The complex formed by gallium-site germanium and gallium-site aluminum in gallium nitride (GaN) (defect charge of +1) was studied in r2SCAN (remark: such values missed their lab check, which had only other elements), where its Ga 2p core-electron binding energy shift ΔCEBE referenced to defect-free bulk (initial-state model, mean of 2 atoms at a distance of 2.7 Å from the defect centre) equals 0.49 eV, its Ga 2p core-electron binding energy shift ΔCEBE referenced to defect-free bulk (initial-state model, mean of 2 atoms at a distance of 2.8 Å from the defect centre) equals 0.50 eV, its Ga 2p core-electron binding energy shift ΔCEBE referenced to defect-free bulk (initial-state model, mean of 2 atoms at a distance of 3.5 Å from the defect centre) equals 0.31 eV, its initial-state shift in Ga 2p core-electron binding energy (ΔCEBE) from its perfect-crystal value, for a single atom 4.0 Å from the defect center equals 0.30 eV and its Ga 2p core-electron binding energy shift ΔCEBE referenced to defect-free bulk (initial-state model, mean of 2 atoms at a distance of 4.6 Å from the defect centre) equals 0.28 eV.